Computed values

Task: estimate the r2SCAN with half a core hole result for an O atom (neighbours Zn at 1.92 Å (which has 4 O), Ga at 1.95 Å (4 O), In at 2.19 Å (5 O), In at 2.46 Å (6 O); 2.85 Å from the defect) at an O vacancy (charge 0; the missing O was bonded to 1 In and 2 Ga; nearest metals Ga at 1.6 Å, In at 1.7 Å, Ga at 2.2 Å, Zn at 2.9 Å and In at 3.1 Å) in amorphous In-Ga-Zn oxide (In:Ga:Zn = 2:3:1) (1 eV broadening, energy scale calibrated to ZnO's measured peak) (remark: not checked against measurements; a learned potential made the glass).
Answer: cross section at the 1st of 3 maxima in the O K-edge NEXAFS spectrum 1.36 Mb, maximum cross-section σ_max of O K-edge absorption peak 2 of 3 0.98 Mb and oxygen K-edge X-ray absorption cross section at peak 3 of 3 0.89 Mb